Computed values

DFT (PBEsol) predicts that La3Cu3Sb4 (space group I-43d) (at 4 GPa) has an average volume per atom of 22.1 Å³/atom.